Crystal & Space group & System & Theory & Density of states within about 0.2 eV of the Fermi energy [states/eV per atom] \\
\hline
hexagonal Hf3VN4 & P-6m2 & on the lattice of Hf3NbN4 & HSE06 hybrid DFT & 0.349 \\